Compound  Case  Method  Remark  Result
amorphous In-Zn oxide (In:Zn = 2:1)  Zn atom (bonded to 4 O; 3.94 Å from the defect) at an O vacancy with one H 3.8 Å away (charge -1; as H on metal; the missing O was bonded to 3 In and 1 Zn; the metals nearest to the vacant site are Zn at 1.8 Å, In at 1.8 Å, In at 2.2 Å, Zn at 2.9 Å and In at 3.2 Å)  LAK on r2SCAN geometries  such values missed their lab check; a learned potential made the glass; it may ionize in a larger cell; metals trap two of the electrons, and in HSE06 such forms are almost never as stable as charge +1  quadrupole coupling C_Q of ⁶⁷Zn -15.6 MHz
amorphous In-Ga-Zn oxide (In:Ga:Zn = 4:1:1)  Zn atom (neighbours O at 1.92, 2.06 and 2.13 Å; H at 1.56 Å; nearest metal Ga at 2.93 Å; 1.56 Å from the defect) at interstitial H (charge -1; as H on metal; nearest metals Zn at 1.6 Å, In at 2.4 Å, Ga at 2.9 Å, In at 3.0 Å and In at 3.0 Å)  r²SCAN  such values missed their lab check; a learned potential made the glass; usually not the lowest form at this charge  quadrupole coupling C_Q of ⁶⁷Zn -38.9 MHz; field-gradient asymmetry η 0.42
amorphous InGaZnO_x (In/Ga/Zn molar ratio 2/1/3)  Zn atom (neighbours O at 1.88, 1.89 and 1.91 Å; nearest metal Ga at 3.20 Å; 2.55 Å from the defect) at an O vacancy (charge +2; the missing O was bonded to 1 Ga and 3 Zn; nearest metals Zn at 2.3 Å, Zn at 2.4 Å, Zn at 2.6 Å, Ga at 3.0 Å and Zn at 3.4 Å)  HSE06 on r2SCAN geometries  such values missed their lab check; a learned potential made the glass  quadrupole coupling C_Q of ⁶⁷Zn 51.6 MHz; field-gradient asymmetry η 0.34
amorphous gallium-zinc oxide (1:5 Ga:Zn)  Zn atom (bonded to 4 O; 3.84 Å from the defect) at an O vacancy with one H 2.1 Å away (charge -1; as H on metal; the missing O was bonded to 1 Ga and 2 Zn; the metals nearest to the vacant site are Ga at 1.4 Å, Zn at 1.7 Å, Zn at 1.7 Å, Zn at 2.9 Å and Ga at 3.2 Å)  LAK on r2SCAN geometries  such values missed their lab check; a learned potential made the glass; metals trap two of the electrons, and in HSE06 such forms are almost never as stable as charge +1; the sign means little, as η is near 1  quadrupole coupling C_Q of ⁶⁷Zn 27.1 MHz
amorphous indium-zinc oxide (1:5 In:Zn)  Zn atom (bonded to 5 O; to 4 O without the defect; 3.97 Å from the defect) at an O vacancy (charge +2; the missing O was bonded to 2 In and 2 Zn; nearest metals Zn at 2.3 Å, Zn at 2.4 Å, In at 2.4 Å, In at 2.7 Å and Zn at 2.9 Å)  r²SCAN  such values missed their lab check; a learned potential made the glass  quadrupole coupling C_Q of ⁶⁷Zn 30.2 MHz; field-gradient asymmetry η 0.43
amorphous indium-zinc oxide (1:3 In:Zn)  Zn atom (bonded to 3 O at 1.88 to 1.92 Å), defect-free, melt-quenched sample 6  r²SCAN  such values missed their lab check; a learned potential made the glass  quadrupole coupling C_Q of ⁶⁷Zn 55.0 MHz; field-gradient asymmetry η 0.25
amorphous Ga-Zn oxide (Ga:Zn = 1:2)  Zn atom (bonded to 5 O; 2.42 Å from the defect) at an O vacancy holding one H (charge -1; as H on metal; the missing O was bonded to 1 Ga and 3 Zn; nearest metals Zn at 1.7 Å, Ga at 1.9 Å, Zn at 1.9 Å, Zn at 2.0 Å and Zn at 3.5 Å)  LAK on r2SCAN geometries  such values missed their lab check; a learned potential made the glass; it may ionize in a larger cell; metals trap two of the electrons, and in HSE06 such forms are almost never as stable as charge +1  quadrupole coupling C_Q of ⁶⁷Zn 15.5 MHz
amorphous Ga-Zn oxide (Ga:Zn = 1:1)  Zn atom (bonded to 4 O; 3.79 Å from the defect) at interstitial H (charge +1; as a hydroxyl; nearest metals Ga at 2.4 Å, Zn at 2.4 Å, Ga at 2.7 Å, Ga at 2.7 Å and Zn at 2.9 Å)  LAK on r2SCAN geometries  such values missed their lab check; a learned potential made the glass; includes a lasting rearrangement of the glass  quadrupole coupling C_Q of ⁶⁷Zn 21.9 MHz
amorphous InGaZnO_x (In/Ga/Zn molar ratio 1/4/1)  Zn atom (bonded to 5 O; to 4 O without the defect; 3.37 Å from the defect) at an O vacancy (charge +2; the missing O was bonded to 1 In, 1 Ga and 1 Zn; nearest metals Ga at 2.0 Å, Zn at 2.3 Å, In at 2.8 Å, Ga at 3.1 Å and Zn at 3.1 Å)  HSE06 on r2SCAN geometries  such values missed their lab check; a learned potential made the glass; includes a lasting rearrangement of the glass  quadrupole coupling C_Q of ⁶⁷Zn -13.0 MHz
amorphous InGaZnO4 of low density (5.24 g/cm³)  Zn atom (bonded to 4 O; 2.52 Å from the defect) at interstitial H (charge +1; as a hydroxyl; nearest metals Zn at 2.5 Å, In at 2.7 Å, Zn at 3.0 Å, Zn at 3.1 Å and Ga at 3.4 Å)  HSE06 on r2SCAN geometries  such values missed their lab check; a learned potential made the glass; includes a lasting rearrangement of the glass  quadrupole coupling C_Q of ⁶⁷Zn 19.9 MHz
amorphous indium-zinc oxide (1:2 In:Zn)  Zn atom (bonded to 4 O; 3.59 Å from the defect) at an O vacancy (charge +2; the missing O was bonded to 1 In and 3 Zn; nearest metals Zn at 2.5 Å, In at 2.8 Å, Zn at 2.9 Å, Zn at 3.0 Å and Zn at 3.1 Å)  LAK on r2SCAN geometries  such values missed their lab check; a learned potential made the glass  quadrupole coupling C_Q of ⁶⁷Zn 17.0 MHz
amorphous In-Zn oxide (In:Zn = 1:1)  Zn atom (bonded to 4 O; 3.91 Å from the defect) at an O vacancy (charge 0; the missing O was bonded to 1 In and 2 Zn; nearest metals Zn at 1.4 Å, Zn at 1.7 Å, In at 1.9 Å, Zn at 3.4 Å and Zn at 3.5 Å)  LAK on r2SCAN geometries  such values missed their lab check; a learned potential made the glass  quadrupole coupling C_Q of ⁶⁷Zn 23.1 MHz
amorphous gallium-zinc oxide (2:1 Ga:Zn)  Zn atom (bonded to 5 O; to 4 O without the defect; 3.64 Å from the defect) at an O vacancy (charge 0; the missing O was bonded to 2 Ga and 1 Zn; nearest metals Zn at 1.3 Å, Ga at 1.6 Å, Ga at 2.8 Å, Ga at 3.2 Å and Ga at 3.5 Å)  HSE06 on r2SCAN geometries  such values missed their lab check; a learned potential made the glass; includes a lasting rearrangement of the glass  quadrupole coupling C_Q of ⁶⁷Zn 20.3 MHz
amorphous InGaZnO_x (In/Ga/Zn molar ratio 5/1/6)  Zn atom (bonded to 4 O at 1.91 to 1.98 Å), defect-free, melt-quenched sample 6  r²SCAN  such values missed their lab check; a learned potential made the glass  quadrupole coupling C_Q of ⁶⁷Zn -7.9 MHz; field-gradient asymmetry η 0.29
amorphous In-Ga-Zn oxide (In:Ga:Zn = 1:3:6)  Zn atom (bonded to 4 O; 3.53 Å from the defect) at an O vacancy (charge 0; the missing O was bonded to 1 Ga and 3 Zn; nearest metals Ga at 1.6 Å, Zn at 1.7 Å, Zn at 1.8 Å, Zn at 2.7 Å and Zn at 3.0 Å)  LAK on r2SCAN geometries  such values missed their lab check; a learned potential made the glass  quadrupole coupling C_Q of ⁶⁷Zn 15.6 MHz
amorphous InGaZnO_x (In/Ga/Zn molar ratio 2/1/2)  Zn atom (bonded to 4 O; 2.53 Å from the defect) at interstitial H (charge +1; as a hydroxyl; nearest metals Zn at 2.5 Å, In at 2.7 Å, Zn at 2.7 Å, In at 2.8 Å and In at 3.5 Å)  LAK on r2SCAN geometries  such values missed their lab check; a learned potential made the glass; includes a lasting rearrangement of the glass; the sign means little, as η is near 1  quadrupole coupling C_Q of ⁶⁷Zn -6.6 MHz